DFT results

crystal & symmetry & case & functional & remark & defect formation energy [eV] \\
\hline
KIn2Ga2 & I4/mmm & neutral Ga-on-In antisite, 25-atom cell, from the pure elements & DFT (r2SCAN) & - & 0.2 \\
ordered HfTe1.5S1.5 & - & neutral Te_S (site 3 of 3) in a sheet, 32-atom simulation cell, biaxially strained in-plane by +1%, relative to the pure elements & DFT (PBEsol) & - & 0.9 \\
gray As & R-3m & neutral B interstitial, 32-atom cell, from the pure elements & DFT-LDA & doubtful: it includes the strain energy of another functional's geometry & 2.5 \\
Si2CGe & Pmm2, no. 25 & neutral V_Si (next to 2 C), 32-site supercell, all Δμ = 0 relative to the elemental phases & rev-vdW-DF2 & doubtful: it includes the strain energy of another functional's geometry & 1.2 \\
NbSiC2 & P63mc, no. 186 & neutral V_Si, 32-site supercell, all Δμ = 0 relative to the elemental phases & PET-OMAD-S (machine-learned potential) & - & 4.6 \\
Ti2AlN & P63/mmc & neutral Ti vacancy, 32-atom cell, from the pure elements & DFT (r2SCAN) & - & 3.6 \\
ordered In0.5Al0.5N & P3m1, no. 156 & neutral Al_In, 36-site supercell, all Δμ = 0 relative to the elemental phases & DFT (PBEsol) & - & -3.2 \\
ordered Sn2.5Ge0.5C2 & Cm, no. 8 & neutral V_C (site 4 of 4), 30-site supercell, all Δμ = 0 relative to the elemental phases & DFT (r2SCAN) & doubtful: it includes the strain energy of another functional's geometry & -0.2 \\
Hf2ZrTiO8 & I-42m & neutral O interstitial, 24-atom cell, from the pure elements & MACE-MPA-0+D3(BJ) (machine-learned potential) & - & 1.8 \\
W3NbS8 & Pmm2, no. 25 & neutral Li_i, 24-site supercell, all Δμ = 0 relative to the elemental phases & r2SCAN+D3(BJ)-ATM+SOC & doubtful: it includes the strain energy of another functional's geometry & -2.1 \\
wurtzite gallium phosphide & P63mc, no. 186 & neutral P_Ga, P-rich chemical potentials, 36 atoms per supercell, biaxial ε_∥ = -1.5% in (0001) & DFT (PBE) & - & 1.8 \\
TiNbB2 & Amm2 & neutral B interstitial, 28-atom cell, from the pure elements & AM05 & doubtful: it includes the strain energy of another functional's geometry & 2.0 \\
YSc2N3 & C2/m & neutral N vacancy (site 3 of 4), 24-atom cell, from the pure elements & DFT (PBEsol) & doubtful: it includes the strain energy of another functional's geometry & 3.5 \\
CdAuLi2 & Fm-3m, no. 225 & neutral Cd_Au, 32-site supercell, all Δμ = 0 relative to the elemental phases & DFT (r2SCAN) & - & 0.9 \\
ordered Sn0.125Si0.375Ge0.5 & P-43m, no. 215 & neutral V_Ge, 32-site supercell, all Δμ = 0 relative to the elemental phases & TPSS & doubtful: it includes the strain energy of another functional's geometry & 1.8 \\
ordered NbAs0.5P0.5 & Imm2, no. 44 & neutral V_As, 36-site supercell, all Δμ = 0 relative to the elemental phases & DFT (PBE) & - & 3.7 \\
AlGa2PAs2 & I-4m2, no. 119 & neutral V_Al, biaxial ε_∥ = +2%, (001) plane in the ordered lattice's basis, cell size 30 atoms, μ_i at pure-element values & DFT (PBE) & - & 3.9 \\
tin triphosphide & R-3m, no. 166 & neutral P_i, in the phosphorus-rich limit, using a cell of 32 atoms & RPBE+D3 & doubtful: it includes the strain energy of another functional's geometry & 1.8 \\
Cd2SiGeAs4 & I-4, no. 82 & neutral V_Si, 32-site supercell, all Δμ = 0 relative to the elemental phases & DFT (PBEsol) & - & 2.5 \\
MoWS2Se2 & P3m1, no. 156 & neutral V_Mo (next to 3 S and 3 Se), 36-site supercell, all Δμ = 0 relative to the elemental phases & PBE+D3(BJ) & - & 5.8 \\
Mg2GeSiO6 & R3 & neutral O interstitial, 40-atom cell, from the pure elements & MS2 & doubtful: it includes the strain energy of another functional's geometry & 2.2 \\
ordered Ge0.1Si0.9 & I-4m2, no. 119 & neutral V_Ge, in the germanium-rich limit, using a cell of 50 atoms & DFT (PBE) & doubtful: it includes the strain energy of another functional's geometry & 3.0 \\
AlGaN2 & P-4m2 & neutral Ga vacancy, 32-atom cell, from the pure elements & DFT (r2SCAN) & doubtful: the cell, or its vacuum, may be too small for this result & 7.1 \\
Cd2Pb3S3Te2 & Cm, no. 8 & neutral Pb_Cd (next to 6 Te), 30-site supercell, all Δμ = 0 relative to the elemental phases & DFT (PBEsol) & doubtful & 0.1 \\
molybdenite (molybdenum disulphide) & P63/mmc, no. 194 & neutral H_i, Mo-rich chemical potentials, 24 atoms per supercell, biaxial ε_∥ = +2.4% in (0001) & PET-OMat-S (machine-learned potential) & doubtful: it includes the strain energy of another functional's geometry & 0.9 \\
Y2Ga2AlInN6 & P1 & neutral N vacancy (site 6 of 6), 36-atom cell, from the pure elements & DFT (PBE) & - & 2.6 \\
Hf2ZrS3Se3 & P3m1 & neutral Hf-on-Zr antisite, 36-atom cell, from the pure elements & PBE+D3(BJ) & - & 0.0 \\
RbZn4As3 & P4/mmm & neutral As interstitial, 32-atom cell, from the pure elements & DFT (PBEsol) & doubtful: it includes the strain energy of another functional's geometry & 1.6 \\
Al2In2P3As & Cm, no. 8 & neutral V_In (site 2 of 2), biaxial ε_∥ = +0.5%, (001) plane in the ordered lattice's basis, cell size 48 atoms, μ_i at pure-element values & DFT (PBE) & doubtful: it includes the strain energy of another functional's geometry & 3.9 \\
SnZnAsSb & R3m, no. 160 & neutral V_Sb, 28-site supercell, all Δμ = 0 relative to the elemental phases & PBE+D3(BJ) & doubtful: it includes the strain energy of another functional's geometry & 1.0 \\
ZnHgSeTe & R3m, no. 160 & neutral Te_i, 28-site supercell, all Δμ = 0 relative to the elemental phases & LAK & doubtful: it includes the strain energy of another functional's geometry & 3.0 \\
Sb4AsTe4Br & - & neutral Sb vacancy (site 4 of 4) in a sheet, 20-atom cell, from the pure elements & DFT (r2SCAN) & doubtful: it includes the strain energy of another functional's geometry & 1.1 \\